First-principles data

crystal, symmetry, case, theory, remark, result
B2CS3Zr6, P-1, "point defect Br_S (site 1 of 2), substituted fraction x = 1/9", PBEsol, -, density of states within about 0.4 eV of the Fermi level 0.340 states/eV per atom
Al5In, P4/mmm, "neutral point defect In_Al (site 2 of 3), 54 atoms per supercell", PBEsol, doubtful, density of states within about 0.4 eV of the Fermi level 0.394 states/eV per atom
GePd4Se8, R-3m, -, HSE06, -, density of states within about 0.4 eV of the Fermi level 0.367 states/eV per atom
La3Pd4Ge4, C2/m, "As substituting for Ge (5-fold site), 1 in 12", PBEsol, -, density of states within about 0.4 eV of the Fermi level 0.660 states/eV per atom
MnFeSi4, P4/mmm, -, r2SCAN, -, density of states within about 0.4 eV of the Fermi level 0.369 states/eV per atom; spin polarisation near the Fermi level -14.47 %; largest spin moment on one atom 0.771 μB
Ru2IrCuAl4, P4/mmm, -, r²SCAN-L, -, density of states within about 0.4 eV of the Fermi level 0.317 states/eV per atom
AgCu, R-3m, -, HSE06, -, density of states within about 0.4 eV of the Fermi level 0.232 states/eV per atom
Pd3Ti2, C2/m, "point defect Al_Pd (next to 7 Pd and 5 Ti), substituted fraction x = 1/18", PBEsol, -, density of states within about 0.4 eV of the Fermi level 0.966 states/eV per atom
A15 Mo3Ge, Pm-3n, "W substituting for Mo, 16.7% W", LDA, -, density of states within about 0.4 eV of the Fermi level 0.485 states/eV per atom
Ni3Sn7, Im-3m, -, HSE06, doubtful, density of states within about 0.4 eV of the Fermi level 0.389 states/eV per atom
Ag7Al3Ca2, P2/m, "neutral point defect Ca_Ag (site 2 of 5), 24 atoms per supercell", r²SCAN+rVV10, -, density of states within about 0.4 eV of the Fermi level 0.370 states/eV per atom
Au2RhSc, P4/mmm, "point defect Lu_Sc, substituted fraction x = 1/8", PBEsol, -, density of states within about 0.4 eV of the Fermi level 0.176 states/eV per atom
CN3Ti4, Cmmm, "point defect F_N (site 1 of 2), F doping level: 16.7%", rSCAN, -, density of states within about 0.4 eV of the Fermi level 0.330 states/eV per atom
AlC3Hf2Ta, R3m, -, HSE06, -, density of states within about 0.4 eV of the Fermi level 0.267 states/eV per atom
SSe9Sn3Ti2, P1, -, optB88-vdW, -, density of states within about 0.4 eV of the Fermi level 0.404 states/eV per atom
Ni3AuInBi, P3m1, "Pb substituting for In, 1 in 6", r2SCAN, -, density of states within about 0.4 eV of the Fermi level 0.531 states/eV per atom